Simulation summary

Within DFT-HSE06, the Mg_Si–Hf_Si pair in beta-silicon nitride (space group #176) (most stable configuration of each charge state) (remark: not checked against measurements) is found to have a defect relaxation volume for q = 0 of 18.2 Å3, a dE_f/dε for biaxial strain in the (001) plane, tension positive, q = 0 of -615 meV/%, a lowest slope of formation energy vs. tensile strain among defect orientations, uniaxial stress along [100], charge 0 of -310 meV/% and a rate of change of the formation energy with uniaxial-stress tensile strain along [100], q = 0, highest value over orientations of -108 meV/%. Within DFT-r2SCAN, Cl_i diffusion in iridium monosilicide (space group #62) (top saddle of the [010] path, Cl neighbours: 3 Si, 2 Ir, Si relaxed off ideal sites) (remark: rough, from a coarse k-mesh) is found to have an Ω_rel of 20.6 Å3. The Sn_Si–S_O pair in alpha-quartz silicon dioxide (space group #154) (most stable configuration of each charge state) was studied in DFT-r2SCAN (remark: not checked against measurements), where its relaxation volume of the defect with charge +1, electron chemical potential at the VBM equals 23.0 Å3 and its relaxation volume ΔV_rel of the +1 charge state, Fermi energy at the conduction band edge equals 37.9 Å3. An added Sb atom in cobalt disilicide (space group #225) (in a Si site, the original Si pushed off it) was studied in DFT-r2SCAN (remark: probably only metastable against splitting into two defects), where its relaxation volume in a 192-site supercell equals 24.3 Å3, its d_min(defect–Co) equals 2.38 Å and its QTAIM charge of the Sb defect atom equals 0.22 e. Within DFT-r2SCAN, the S_C–C_Si pair in 4H-silicon carbide (space group #186) (most stable configuration of each charge state) (remark: not checked against measurements) is found to have a defect relaxation volume for q = 0 of 1.9 Å3, a dE_f/dε for biaxial strain in the (001) plane, tension positive, q = 0 of -112 meV/%, a lowest slope of formation energy vs. tensile strain among defect orientations, uniaxial stress along [100], charge 0 of -94 meV/% and a rate of change of the formation energy with uniaxial-stress tensile strain along [100], q = 0, highest value over orientations of 53 meV/%. Within DFT-r2SCAN, the C_i defect in B3 aluminum arsenide (in the lowest-lying minimum on its diffusion path) (remark: a rival form or path lies close; not checked against measurements) is found to have a relaxation volume of the defect with charge -2, electron chemical potential at the VBM of 4.1 Å3 and a relaxation volume ΔV_rel of the -2 charge state, Fermi energy at the conduction band edge of 10.4 Å3. The Si_Hf–Sc_Hf pair in baddeleyite-type hafnia (most stable configuration of each charge state) was studied in DFT-r2SCAN (remark: not checked against measurements), where its relaxation volume of the defect with charge -2, electron chemical potential at the VBM equals 6.6 Å3 and its relaxation volume ΔV_rel of the -2 charge state, Fermi energy at the conduction band edge equals 4.9 Å3. Within DFT-r2SCAN, the B_Ga–As_Ga pair in zinc-blende gallium(III) arsenide (space group #216) (most stable configuration of each charge state) is found to have a relaxation volume of the defect with charge +1, electron chemical potential at the VBM of -12.8 Å3, a relaxation volume ΔV_rel of the +1 charge state, Fermi energy at the conduction band edge of 5.0 Å3, a lowest (most negative or least positive) strain derivative of the formation energy among defect orientations, (001) biaxial tension, charge state +1, Fermi level at the valence band maximum of 47 meV/%, an upper bound over defect orientations of the formation energy change per unit tensile biaxial strain in the (001) plane, charge +1, Fermi level at VBM of 76 meV/%, a strain sensitivity of the defect formation energy under [110] uniaxial tensile stress, signed minimum over orientations (q = +1, Fermi level at VBM) of -8 meV/% and a strain coefficient of the formation energy (tension positive) for uniaxial loading along [110] with free lateral relaxation, most positive over orientations, charge +1, Fermi level at EV of 53 meV/%. N on O's site next to Y on Al's site in alpha-Al2O3 (space group R-3c) (in its lowest form at each charge) was studied in DFT-r2SCAN (remark: not checked against measurements), where its defect relaxation volume for q = 0 equals 15.5 Å3. Within DFT-HSE06, the Si_B–Be_B pair in c-boron nitride (most stable configuration of each charge state) (remark: not checked against measurements) is found to have a defect relaxation volume for q = 0 of 9.0 Å3, a minimum dE_f/dε over defect orientations for biaxial tensile strain in the (001) plane, charge state 0 of -363 meV/%, a (dE_f/dε_∥)_max over orientations, (001) biaxial strain, tension positive, q = 0 of -338 meV/%, a lowest slope of formation energy vs. tensile strain among defect orientations, uniaxial stress along [110], charge 0 of -190 meV/% and a rate of change of the formation energy with uniaxial-stress tensile strain along [110], q = 0, highest value over orientations of -162 meV/%. The Al_Ge–Al_Ge pair in α-quartz germania (space group #152) (most stable configuration of each charge state) was studied in DFT-HSE06 (remark: not checked against measurements), where its relaxation volume of the defect with charge -1, electron chemical potential at the VBM equals 11.0 Å3 and its relaxation volume ΔV_rel of the -1 charge state, Fermi energy at the conduction band edge equals 2.0 Å3. F migration by the interstitial mechanism in Ta2AlC (space group P63/mmc) (at the highest saddle for diffusion within the (001) plane, F next to 2 Al and 1 Ta) was studied in DFT-r2SCAN (remark: rough, from a coarse k-mesh), where its Ω_rel equals 6.5 Å3. Interstitial Pd in HfSiO4 (space group I41/amd) (in the lowest form on its migration path) was studied in DFT-PBEsol (remark: not checked against measurements), where its relaxation volume of the defect with charge +2, electron chemical potential at the VBM equals 10.9 Å3 and its relaxation volume ΔV_rel of the +2 charge state, Fermi energy at the conduction band edge equals 18.2 Å3. Be on Ga's site next to Ge on Ga's site in beta-Ga2O3 (space group C2/m) (in its lowest form at each charge) was studied in DFT-r2SCAN (remark: not checked against measurements), where its defect relaxation volume for q = 0 equals -8.6 Å3, its dE_f/dε for biaxial strain in the (001) plane, tension positive, q = 0 equals 119 meV/% and its formation energy change per unit tensile strain under [100] uniaxial stress, defect charge 0 equals 8 meV/%. Within DFT-r2SCAN, interstitial O next to a vacancy of Al in Al8Mo3 (space group C2/m) (vacancy on the 4i Al site whose nearest neighbor is Al at 2.65 Å, cell with β = 101°) is found to have a relaxation volume in a 220-site supercell of 1.4 Å3, a d_min(defect–Al) of 1.86 Å and an O–vacancy-centre distance of 2.29 Å. Within DD-r²SCAN, the Mo_Ge defect in alpha-germanium (most stable configuration of each charge state) is found to have a defect relaxation volume for q = 0 of 5.1 Å3, a dE_f/dε for biaxial strain in the (001) plane, tension positive, q = 0 of -31 meV/% and a formation energy change per unit tensile strain under [110] uniaxial stress, defect charge 0 of -15 meV/%. C on Si's site next to S on Si's site in diamond cubic Si (space group Fd-3m) (in its lowest form at each charge) was studied in DD-r²SCAN, where its defect relaxation volume for q = 0 equals -18.6 Å3, its dE_f/dε for biaxial strain in the (001) plane, tension positive, q = 0 equals 145 meV/%, its lowest slope of formation energy vs. tensile strain among defect orientations, uniaxial stress along [110], charge 0 equals -12 meV/% and its rate of change of the formation energy with uniaxial-stress tensile strain along [110], q = 0, highest value over orientations equals 148 meV/%. Interstitial Pd in cubic Y2O3 (space group Ia-3) (in the lowest form on its migration path) was studied in DFT-HSE06 (remark: a rival form or path lies close; not checked against measurements), where its defect relaxation volume for q = 0 equals 17.1 Å3. Cl on O's site next to Ta on Zr's site in monoclinic ZrO2 (space group P21/c) (in its lowest form at each charge) was studied in DFT-HSE06 (remark: not checked against measurements), where its defect relaxation volume for q = 0 equals 3.5 Å3. The Ni_i defect in bixbyite indium(III) oxide (space group #206) (in the lowest-lying minimum on its diffusion path) was studied in DFT-HSE06 (remark: not checked against measurements), where its relaxation volume of the defect with charge +2, electron chemical potential at the VBM equals 6.7 Å3 and its relaxation volume ΔV_rel of the +2 charge state, Fermi energy at the conduction band edge equals 18.5 Å3. The Ga_Al–C_N pair in wurtzite aluminum nitride (space group #186) (most stable configuration of each charge state) was studied in DD-r²SCAN (remark: not checked against measurements), where its defect relaxation volume for q = 0 equals 5.5 Å3, its dE_f/dε for biaxial strain in the (001) plane, tension positive, q = 0 equals -160 meV/%, its lowest slope of formation energy vs. tensile strain among defect orientations, uniaxial stress along [100], charge 0 equals -64 meV/% and its rate of change of the formation energy with uniaxial-stress tensile strain along [100], q = 0, highest value over orientations equals -52 meV/%. Interstitial C in MoN (space group Pnma) (most stable site, C takes a site of N and pushes that atom out, C next to 6 Mo, host N displaced off the lattice sites) was studied in DFT-r2SCAN (remark: rough, from a coarse k-mesh), where its Ω_rel equals 11.0 Å3. Within DFT-r2SCAN, the V_Ca–Sn_Ca pair in cubic calcium fluoride (in the lowest-lying minimum on its diffusion path) (remark: a rival form or path lies close; not checked against measurements) is found to have a defect relaxation volume for q = 0 of 1.4 Å3. The H_i–In_Ga pair in wurtzite gallium(III) nitride (most stable configuration of each charge state) was studied in DD-r²SCAN (remark: not checked against measurements), where its relaxation volume of the defect with charge +1, electron chemical potential at the VBM equals 10.4 Å3, its relaxation volume ΔV_rel of the +1 charge state, Fermi energy at the conduction band edge equals 16.4 Å3, its dE_f/dε_∥ ((001) biaxial strain, tension positive, charge state +1, EF = E_VBM) equals -220 meV/%, its strain sensitivity of the defect formation energy under [100] uniaxial tensile stress, signed minimum over orientations (q = +1, Fermi level at VBM) equals -106 meV/% and its strain coefficient of the formation energy (tension positive) for uniaxial loading along [100] with free lateral relaxation, most positive over orientations, charge +1, Fermi level at EV equals -58 meV/%.